First-principles data

At the transition-state theory on r2SCAN+rVV10 level, the reaction [C5H4N]* + HfCp2Me2 → Me* + [C5H4N]Hf(C5H5)2Me* (HfCp2Me2 = bis(cyclopentadienyl)dimethylhafnium) at a full inhibitor layer of pyridine (bound by pyridine → C5H4N* + ½ H2; 4.7 per nm²) on Cu(111) (clean surface) (1.48 nm² cell, gas at 10 Pa) (remark: not checked against measurements; from a constrained structure, not a true saddle; the final products' energy is unknown; with estimated vibrations) shows a log10 of the net rate per site in s⁻¹ at 150 °C, ignoring competing reactions of -57.0, a log10 of the net rate per site in s⁻¹ at 250 °C, ignoring competing reactions of -46.5 and a log10 of the net rate per site in s⁻¹ at 350 °C, ignoring competing reactions of -39.3. At the transition-state theory on r2SCAN+rVV10 level, the reaction MoOCl4 → MoOCl3* + Cl* on amorphous HfO2 with 6.7 OH per nm² (1.19 nm² cell, gas at 10 Pa) (remark: this method missed its lab check on sticking probabilities; a lower path may exist; a proton moves first, over the path's highest saddle; includes a rearrangement of the surface; one patch of a glass that a learned potential made; other bonds change too) shows a log10 of the net rate per site in s⁻¹ at 150 °C, ignoring competing reactions of 3.1, a log10 of the net rate per site in s⁻¹ at 250 °C, ignoring competing reactions of 2.4, a log10 of the net rate per site in s⁻¹ at 350 °C, ignoring competing reactions of 2.0 and a log10 of the net rate per site in s⁻¹ at 450 °C, ignoring competing reactions of 1.6. According to transition-state theory on ωB97M-V//r2SCAN+rVV10, the reaction [C2H3O2]* + MoO2Cl2 → Cl* + [C2H3O2]MoO2Cl* at a full inhibitor layer of acetic acid (bound by AcOH + OH* → C2H3O2* + H2O; 4.1 per nm²), less one molecule per cell, on amorphous MoO$_{3}$ slab with a surface OH density of 4.1 per nm², modeling the native oxide on molybdenum (1.46 nm² cell, gas at 10 Pa) (remark: not checked against measurements; a structure isn't fully relaxed; from a constrained structure, not a true saddle; one patch of a glass that a learned potential made; the product can fall back, so it assumes a further step that takes 1 s; the reference layer relaxed to a lower form; with estimated vibrations) has a log10 of the net rate per site in s⁻¹ at 250 °C, ignoring competing reactions of -6.0, a log10 of the net rate per site in s⁻¹ at 400 °C, ignoring competing reactions of -7.8 and a log10 of the net rate per site in s⁻¹ at 550 °C, ignoring competing reactions of -9.0. At the transition-state theory on optB88-vdW//r2SCAN+rVV10 level, the reaction Co(iPr-amd)2 → Co(iPr-amd)* + iPr-amd* (Co(iPr-amd)2 = bis(N,N'-diisopropylacetamidinato)cobalt) on bare Ru(0001) (1.57 nm² cell, gas at 10 Pa) (remark: r2SCAN+rVV10 missed its lab check on sticking probabilities; a higher saddle may lie on the way; crowded by its periodic images; the adsorbed molecule has a nearly broken bond; the product can fall back, so it assumes a further step that takes 1 s; with estimated vibrations) shows a log10 of the net rate per site in s⁻¹ at 150 °C, ignoring competing reactions of 4.0, a log10 of the net rate per site in s⁻¹ at 250 °C, ignoring competing reactions of 3.4, a log10 of the net rate per site in s⁻¹ at 350 °C, ignoring competing reactions of 2.9 and a log10 of the net rate per site in s⁻¹ at 450 °C, ignoring competing reactions of 2.4. At the transition-state theory on ωB97M-V//r2SCAN+rVV10 level, the reaction O-[C3H9Si]* + AlHMe2 → O-AlHMe* + [C3H9Si]Me (AlHMe2 = hydridodimethylaluminium) at a full inhibitor layer of (dimethylamino)trimethylsilane (bound by SiMe3(NMe2) + H* → SiC3H9* + C2H7N; 2.8 per nm²), less one molecule per cell, on amorphous SiO2 with 4.1 OH per nm² (1.45 nm² cell, gas at 10 Pa) (remark: not checked against measurements; one patch of a glass that a learned potential made; the slab has a lower form; with estimated vibrations) shows a log10 of the net rate per site in s⁻¹ at 150 °C, ignoring competing reactions of -10.0, a log10 of the net rate per site in s⁻¹ at 250 °C, ignoring competing reactions of -8.3 and a log10 of the net rate per site in s⁻¹ at 350 °C, ignoring competing reactions of -7.2. At the transition-state theory on r2SCAN+rVV10 level, the reaction O-[C3H9Si]* + MoO2Cl2 → O-MoOCl2(O[C3H9Si])* at a full inhibitor layer of (dimethylamino)trimethylsilane (bound by SiMe3(NMe2) + H* → SiC3H9* + C2H7N; 2.3 per nm²), less one molecule per cell, on hydroxylated rutile SnO2(110), with 4.7 terminal OH and 4.7 bridging OH per nm² (1.29 nm² cell, gas at 10 Pa) (remark: not checked against measurements; a structure isn't fully relaxed; from a constrained structure, not a true saddle; sensitive to the slab's thickness; the product can fall back, so it assumes a further step that takes 1 s; with estimated vibrations) shows a log10 of the net rate per site in s⁻¹ at 250 °C, ignoring competing reactions of -8.9, a log10 of the net rate per site in s⁻¹ at 400 °C, ignoring competing reactions of -7.3 and a log10 of the net rate per site in s⁻¹ at 550 °C, ignoring competing reactions of -8.1. According to transition-state theory on optB88-vdW//r2SCAN+rVV10, the reaction N-H* + MoOCl4 → N-MoOCl3* + HCl on (2×1)-reconstructed Si(100) with each dimer capped by one NH$_{2}$ and one H (NH$_{2}$ groups all on the same side of the row) (1.18 nm² cell, gas at 10 Pa) (remark: r2SCAN+rVV10 missed its lab check on sticking probabilities; an electron probably moves on adsorption; the adsorbed by-product has given its proton to another atom; the path was followed in a higher electronic state) has a log10 of the net rate per site in s⁻¹ at 150 °C, ignoring competing reactions of 4.0, a log10 of the net rate per site in s⁻¹ at 250 °C, ignoring competing reactions of 4.1, a log10 of the net rate per site in s⁻¹ at 350 °C, ignoring competing reactions of 4.1 and a log10 of the net rate per site in s⁻¹ at 450 °C, ignoring competing reactions of 3.8. According to transition-state theory on optB88-vdW//r2SCAN+rVV10, the reaction C4H10N* + H2O → BuNH2 + OH* at a full inhibitor layer of butylamine (bound by BuNH2 → C4H10N* + ½ H2; 6.1 per nm²) on bare W(110) (1.48 nm² cell, gas at 10 Pa) (remark: r2SCAN+rVV10 missed its lab check on layers' densities and losses; the loss may only thin the layer) has a log10 of the net rate per site in s⁻¹ at 150 °C, ignoring competing reactions of -5.4, a log10 of the net rate per site in s⁻¹ at 250 °C, ignoring competing reactions of -4.1, a log10 of the net rate per site in s⁻¹ at 350 °C, ignoring competing reactions of -3.2 and a log10 of the net rate per site in s⁻¹ at 450 °C, ignoring competing reactions of -2.5. At the transition-state theory on optB88-vdW//r2SCAN+rVV10 level, the reaction MoCl5 → MoCl4* + Cl* at a full inhibitor layer of aniline (bound by aniline → C6H6N* + ½ H2; 3.0 per nm²), less one molecule per cell, on Rh(111) (clean surface) (0.99 nm² cell, gas at 10 Pa) (remark: not checked against measurements; its electronic state is in doubt; other bonds change too; r2SCAN+rVV10's magnetism here may be an artefact; the inhibitors move aside, over an unknown barrier; the product can fall back, so it assumes a further step that takes 1 s; with estimated vibrations) shows a log10 of the net rate per site in s⁻¹ at 250 °C, ignoring competing reactions of 4.0, a log10 of the net rate per site in s⁻¹ at 400 °C, ignoring competing reactions of 3.5 and a log10 of the net rate per site in s⁻¹ at 550 °C, ignoring competing reactions of 3.0. According to transition-state theory on rev-vdW-DF2//r2SCAN+rVV10, the reaction Hf(MeCp)2Me(OMe) → C14H19HfO* + H* (by C-H scission; Hf(MeCp)2Me(OMe) = methoxo(methyl)bis(methylcyclopentadienyl)hafnium) on bare Pt(111) (1.07 nm² cell, gas at 10 Pa) (remark: this method missed its lab check on sticking probabilities; assumes that the H is carried off; its electronic state is in doubt; with estimated vibrations) has a log10 of the net rate per site in s⁻¹ at 150 °C, ignoring competing reactions of 2.9, a log10 of the net rate per site in s⁻¹ at 250 °C, ignoring competing reactions of 4.0, a log10 of the net rate per site in s⁻¹ at 350 °C, ignoring competing reactions of 3.9 and a log10 of the net rate per site in s⁻¹ at 450 °C, ignoring competing reactions of 3.5. At the transition-state theory on ωB97M-V//r2SCAN+rVV10 level, the reaction C8H17S* + H2 → OctSH + H* at a full inhibitor layer of 1-octanethiol (bound by OctSH + OH* → C8H17S* + H2O; 4.5 per nm²) on a-Al$_{2}$O$_{3}$ with an OH site density of 7.2 sites/nm² (1.11 nm² cell, gas at 10 Pa) (remark: r2SCAN+rVV10 missed its lab check on layers' densities and losses; one patch of a glass that a learned potential made; the loss may only thin the layer; the slab has a lower form) shows a log10 of the net rate per site in s⁻¹ at 150 °C, ignoring competing reactions of -17.0, a log10 of the net rate per site in s⁻¹ at 250 °C, ignoring competing reactions of -13.2, a log10 of the net rate per site in s⁻¹ at 350 °C, ignoring competing reactions of -10.7 and a log10 of the net rate per site in s⁻¹ at 450 °C, ignoring competing reactions of -8.9. According to transition-state theory on rev-vdW-DF2//r2SCAN+rVV10, the reaction O-H* + Ru(PhEt)(Et-chd) → O-Ru(Et-chd)(PhEt·H)* (Ru(PhEt)(Et-chd) = (1-ethyl-1,4-cyclohexadiene)(ethylbenzene)ruthenium) on OH-passivated 4H-SiC(0001) (one Si–OH bond per topmost Si) (0.98 nm² cell, gas at 10 Pa) (remark: this method missed its lab check on sticking probabilities; a lower path may exist; crowded by its periodic images; on the hexagonally stacked one of this polytype's two terraces; the product can fall back, so it assumes a further step that takes 1 s; with estimated vibrations) has a log10 of the net rate per site in s⁻¹ at 150 °C, ignoring competing reactions of -27.0, a log10 of the net rate per site in s⁻¹ at 250 °C, ignoring competing reactions of -24.8, a log10 of the net rate per site in s⁻¹ at 350 °C, ignoring competing reactions of -23.2 and a log10 of the net rate per site in s⁻¹ at 450 °C, ignoring competing reactions of -22.1.